First-principles data

compound & symmetry & system & functional & remark & result \\
\hline
amorphous-phase Ga2O3 & - & Ga atom (neighbours O at 1.82, 1.87, 1.87 and 1.89 Å; nearest metal Ga at 2.82 Å; 2.04 Å from the defect) at an O vacancy (charge +1; the missing O was bonded to 3 Ga; nearest metals Ga at 1.9 Å, Ga at 2.0 Å, Ga at 2.2 Å, Ga at 3.1 Å and Ga at 3.3 Å) & HSE06 on r2SCAN geometries & a learned potential made the glass; this form is never the stable one in HSE06 & s-projected atomic spin population (PAW sphere) 0.007 electrons; p component of the local spin magnetization in the PAW sphere 0.007 electrons; d-projected spin population within the atomic PAW sphere 0.006 electrons \\
anatase (TiO2) & - & N substituting for O (N(O)), charge state +2, total spin 1/2, point group approx. Cs & DD-PBE0 on HSE06 geometries & this charge is never the stable one & N↑ − N↓ summed over all N atoms 0.70 electrons; N↑ − N↓ summed over all O atoms 0.33 electrons; N↑ − N↓ summed over all Ti atoms -0.03 electrons \\
an isolated pair of neutral S and Ta atoms & - & lowest electronic state found, positive if the Ta end is positive & scalar-relativistic r2SCAN & - & dipole moment at a separation of 0.6 Å -0.46 D; dipole moment at a separation of 0.7 Å -0.50 D; dipole moment at a separation of 0.8 Å -0.14 D; dipole moment at a separation of 0.9 Å 0.57 D; dipole moment at a separation of 1 Å 0.62 D; dipole moment at a separation of 1.1 Å 0.83 D \\
acid-hydrolytic rupture of the Si–N linkage of Si(NH2)2(OH)-N(SiH3)2 (a molecular model of silicon nitride) by H3O⁺ in aqueous media & - & 3 additional explicit water molecules, 1 M etchant, associative mechanism & DLPNO-CCSD(T)/CBS//B3LYP-D4 plus ωB97M-V/SMD solvation & this method missed its lab check & Gibbs free energy change for forming the third intermediate (adduct) from the isolated reactants at 25 °C -29.1 kJ/mol; ΔG(isolated reactants → TS4 with 3 H transfers) at 25 °C 21.2 kJ/mol; ΔG of adduct intermediate IM4 with respect to the separate reactants at 25 °C -39.4 kJ/mol; ΔG(TS5, Si-N breaking) at 25 °C relative to separated reactants -29.4 kJ/mol; Gibbs energy ΔG of the post-reactive complex relative to the reactants at infinite separation (25 °C) -97.3 kJ/mol \\
amorphous phase of InGaZnO4 (3 K/ps quench) & - & O atom (bonded to 2 In, 1 Ga and 1 Zn; to 1 In, 1 Ga and 1 Zn without the defect; 2.49 Å from the defect) at interstitial H (charge -1; as H on metal; nearest metals Ga at 1.6 Å, Zn at 2.0 Å, Zn at 2.4 Å, Ga at 3.1 Å and Zn at 3.1 Å) & HSE06 on r2SCAN geometries & such values missed their lab check; a learned potential made the glass; usually not the lowest form at this charge & C_Q(¹⁷O) 1.83 MHz \\
tetragonal (P42/nmc) phase of ZrO2 doped with Ga on 6.25% of cation sites, with 1.56% of the O sites vacant for charge compensation & - & epitaxially strained to the (111) plane of the polar phase at -2% biaxial strain, in its own lowest-energy orientation, single Zr30Ga2O63 SQS & r2SCAN+rVV10 & - & density ρ 6.050 g/cm³; effective frequency of the polar phonons 216 cm^-1 \\
reaction AlH(CH3)2* → Al(CH3)2* + H* on Al-terminated θ-CuAl2(001) precovered with 6.8 CH3 per nm² & - & lateral cell area: 1.46 nm² & r2SCAN+rVV10//rev-vdW-DF2 & the same calculation in rev-vdW-DF2 missed its lab check on clean surfaces' barriers; the barrier may be too high, as the path starts above the reactants' lowest state; the surface itself rearranges; the layer rearranges into a higher form than its reference, and a lower one may exist & transition-state energy referenced to the vapor-phase reactant -0.51 eV; coverage-induced shift of the transition-state energy from its clean-surface value, both relative to the gas phase 0.58 eV \\
Cu & Fm-3m & free-standing 3.03 nm thick (110) film, 24 atomic layers, 300 K, current along [001] & PBEsol on rescaled r2SCAN geometries & not checked against measurements & ballistic Landauer conductance per unit width at μ − E_F = -0.2 eV 33.4 G₀/nm; ballistic Landauer conductance per unit width at μ − E_F = -0.1 eV 34.6 G₀/nm; ballistic Landauer conductance per unit width at μ − E_F = +0.1 eV 37.2 G₀/nm; ballistic Landauer conductance per unit width at μ − E_F = +0.2 eV 38.4 G₀/nm \\
α-PbO2-type TiO2 with 4 Ga for Ti and 2 O vacancies in 8 formula units & - & lowest arrangement found, stress-free, space group P-1 & r2SCAN+rVV10 & not checked against measurements; the α-PbO2-type cell is probably only metastable; the α-PbO2-type cell is partly reconstructed; the α-PbO2-type cell's phonons weren't tested & mean distance between gallium and its coordinating neighbours 1.906 angstrom; ECN of Ga 4.6; mean distance between titanium and its coordinating neighbours 1.946 angstrom; ECN of Ti 5.7 \\
normal spinel MgAl2O4 & - & Cu in an interstitial position (Cu(i)) & DD-RSH-CAM & - & d_NN(Cu–O) at q = +3 1.88 angstrom; d_NN(Cu–O) at q = +2 1.89 angstrom; d_NN(Cu–O) at q = +1 1.87 angstrom; d_NN(Cu–O) at q = -1 1.93 angstrom \\
gaseous TiClI⁻ & - & quartet, anion of: chloroiodotitanium & ωB97X-D3(BJ) & a ground state's spin is unsure & Hirshfeld charge q(Ti) -0.11 e; Hirshfeld charge q(Cl) -0.44 e; Hirshfeld charge q(I) -0.46 e; Hirshfeld ρ_s(Ti) 2.86; Hirshfeld ρ_s(Cl) 0.06; Hirshfeld ρ_s(I) 0.08 \\
gas-phase elimination of an atomic iodine anion from LaI3⁻ to leave LaI2 & - & - & ωB97M-V//ωB97X-D3(BJ) & not checked against measurements & E_diss at 0 K 2.81 eV \\
process MoF6(g) + e⁻ → MoF5(g) + F⁺(g) + 2e⁻ & - & - & ωB97M-V//ωB97X-D3(BJ) & not checked against measurements & minimum energy thermochemically required for the reaction at 0 K 20.97 eV \\
Na/Al co-substituted wurtzite ZnO with cation-site fractions of 8.33% Na and 8.33% Al & - & 0 GPa, Zn40Na4Al4O48 quasirandom supercell, single configuration & r2SCAN+rVV10 & this method missed its lab check & ε_xx^∞ (x ⊥ c) 4.04; ε_∞,∥ 4.09 \\
gaseous AlH2(NMe2) & - & name: (dimethylamido)dihydridoaluminium & ωB97M-V//ωB97X-D3(BJ) & - & E(cation, optimized) − E(cation, neutral geometry) -0.38 eV \\
monoclinic ZrO2 & P2_1/c & vacancy–vacancy complex (V(Zr)–V(O)), most stable geometry for each charge state & HSE06 & the supercell may bias an open shell's anisotropy; its two charges lie on unlike sites or axes; not checked against measurements & ε(-2/-3) − E_VBM at ΔV/V = -1.5% (hydrostatic) 5.034 eV; ε(-2/-3) − E_VBM at ΔV/V = +1.5% (hydrostatic) 4.954 eV; defect level E(-2/-3) − E_v, (001) biaxial strain of -2% 5.026 eV; defect level E(-2/-3) − E_v, (001) biaxial strain of +2% 4.962 eV; (-2/-3) charge transition level above the VBM at -1% strain under uniaxial stress along [100] 5.037 eV; (-2/-3) charge transition level above the VBM at +1% strain under uniaxial stress along [100] 4.926 eV \\
[Cu(C3H6NO2)(H2O)4]⁺ dissolved in water & - & octahedral, doublet, ligand bound by 1 amine N and 1 carboxyl O; ligand, in any protonation state: L-alaninate & B3LYP-D4/C-PCM with no outer waters & - & oxygen–hydrogen bond length for the most positive hydrogen 0.972 angstrom; zero-point vibrational energy 509.9 kJ/mol; coordination number of Cu 6 \\
[SnCl2(OH)2]²⁻ dissolved in water & - & singlet, see-saw structure & ωB97M-V/SMD//B3LYP-D4 with no outer waters & - & min. Sn-Cl Wiberg bond order (WBO) 0.28; maximum Sn–Cl Wiberg bond index 0.45; Wiberg index for the tin–hydroxide bond 0.56 \\
C & Fd-3m & stretched equally in all directions within (110), thickness unconstrained & r2SCAN & - & ΔV/V_0 at 12% biaxial strain 24.5 %; ΔV/V_0 at 14% biaxial strain 28.9 %; ΔV/V_0 at 16% biaxial strain 33.2 %; ΔV/V_0 at 18% biaxial strain 37.6 %; ΔV/V_0 at 20% biaxial strain 41.8 % \\
clean (10-10) facet of wurtzite-structure ZnO & - & reaction Zn* + SnCl4(g) → [1 Sn in Zn's place, with 2 Cl adsorbed]* + ZnCl2(g) at a top Zn atom (originally bonded to 3 O), A = 1.34 nm² per surface cell & RPBE//r2SCAN+rVV10 & not checked against measurements & reaction energy for the conversion step -1.10 eV \\
face-centred cubic Ir(111) contact with a 4-atomic-layer hexagonal close-packed Re(0001) interlayer & - & stack order bottom-up, strains within 1%, close-packed directions coincident, electrodes aligned & PBEsol+SOC + Landauer transport & the same calculation in r2SCAN missed its lab check on sharp joins of pure metals; an idealized interface & specific resistance 1.27 fΩ m²; mean electron reflection probability 69.5 %; Landauer conductance divided by cross-sectional area 0.5486 ×10¹⁵ S/m² \\
clean W(110) surface & - & MoCl5 adsorbed on a full inhibitor layer of 1,2-ethanedithiol (bound by ethanedithiol → C2H4* + 2 S* + H2; 2.0 per nm²), slab cell with a surface area of 1.48 nm² & optB88-vdW//r2SCAN+rVV10 & not checked against measurements & molecular ΔE_ads (negative for binding) -1.31 eV \\
β-Mo2N(001) surface reaction H2O(ad) + Br(ad) → HBr(ad) + OH(ad) (Mo/N termination) & - & - & r2SCAN+rVV10//rev-vdW-DF2 & the same calculation in rev-vdW-DF2 missed its lab check; only an estimate, as no saddle converged; the top lies below the separated reactants or products & activation barrier from reactants adsorbed at infinite separation 1.46 eV \\
GaAs & F-43m & interstitial Cu at the As-core 90° Lomer dislocation, Burgers vector 1/2⟨110⟩, line along ⟨110⟩, glide plane (001), core structure: 5/7 ring, one defect per 16.0 Å of line & HSE06 on r2SCAN geometries & the same calculation in r2SCAN missed its lab check in Si; includes the potential of a charged line, which depends on the cell; the crystal between the cell's cores is strongly sheared & E_bind to the dislocation, positive when bound, E_F at 47% of E_g from the valence band maximum, q_core = -1 and q_bulk = +1 0.24 eV; E_b to the dislocation (q = +1, E_b > 0 attractive) 0.10 eV \\
Si(100)-2×1 surface saturated with H–Si–Si–OH dimers, all oriented the same way within a row & - & O atom (in O3Ru; bonded to Ru, and to 2 Si of the surface; one of 2 alike) of reacted RuO4 (split into O2Ru (on Si) and 2 × O (on Si)), 0.85 nm⁻² coverage & HSE06 ΔSCF on r2SCAN+rVV10 geometries & not checked against measurements; other products may be lower & E_B(O 1s) − E_B(O 1s, O bonded to Ru in RuO4 gas) -3.42 eV \\
short-circuited W(110)/Pca2_1-Hf0.5Zr0.5O2(001)/W(110) heterostructure & - & 8 cation planes thick, ordered alloy, bcc W strained to fit the film, abrupt single-domain model, polarization counted from cubic fluorite, with 1/2 O removed and 1/2 N added for each outermost cation at its top interface & PBEsol on r2SCAN+rVV10 geometries & not checked against measurements & difference in average electron barrier height of the two interfaces (polarization up minus down) -0.39 eV; excess energy of the P↑ state over the P↓ state 0.05 J/m^2 \\
gas-phase EI fragmentation SiBr3 + e⁻ → [SiBr2]⁺ + Br + 2e⁻ & - & - & PBE0-D3(BJ)//ωB97X-D3(BJ) & not checked against measurements & minimum energy thermochemically required for the reaction at 0 K 11.47 eV \\
OH-terminated amorphous Al2O3 (7.2 OH nm⁻²) & - & reaction C6H6O3P* + H* → PhPO3H2 at a full inhibitor layer of phenylphosphonic acid (bound by PhPO3H2 + OH* → PC6H6O3* + H2O; 3.6 per nm²), slab cell with a surface area of 1.11 nm² & transition-state theory on optB88-vdW//r2SCAN+rVV10 & r2SCAN+rVV10 missed its lab check on layers' densities and losses; one patch of a glass that a learned potential made; the saddle may be that of another motion; the slab has a lower form; with estimated vibrations & log10 k_fwd (k_fwd in s⁻¹) at 250 °C -1.2 \\
gas-phase reaction Hf(CH3)2Cp2 + cyclo[OSiH2OSiH2] → Hf(OSiH2OSiH2CH3)(CH3)Cp2 & - & second reactant: a molecular model of a siloxane ring of two Si; surface modeled: silica & PBE0-D3(BJ)//ωB97X-D3(BJ) & not checked against measurements & ΔH_r(T = 298 K) -218.5 kJ/mol \\
Al2O3 on InGaZn4O7 (both amorphous) & - & model's only O atom bonded to three In, one Ga and one Zn in the amorphous InGaZn4O7 in a stack & PBEsol on HSE06 geometries & atoms' shifts narrowly missed their lab check; one small model of the interface & O 1s initial-state CLS with respect to the average line position in the a-InGaZn4O7 interior 0.32 eV \\
Ru(0001) clean surface & - & reaction Et* + H* → C2H6 (ligand's removal by adsorbed hydrogen; following C2H6 → Et* + H*), lateral cell area of 1.01 nm² & r2SCAN+rVV10 & - & transition-state Bader charge of the reacting C atom -0.16 e; transition-state Bader charge of the reacting H atom -0.06 e \\
β-Si3N4(0001) with 6.0 OH/nm² and 6.0 NH/nm² & - & reaction O-H* + Hf(MeCp)2Me(OMe) → O-Hf(MeCp)2(OMe)* + CH4 (Hf(MeCp)2Me(OMe) = methoxo(methyl)bis(methylcyclopentadienyl)hafnium), slab cell with a surface area of 1.50 nm² & optB88-vdW//r2SCAN+rVV10 & r2SCAN+rVV10 missed its lab check on barriers; a lower path may exist; the slab has a lower form & activation barrier relative to the adsorbed state 0.88 eV; saddle-point energy relative to the isolated reactants -0.39 eV \\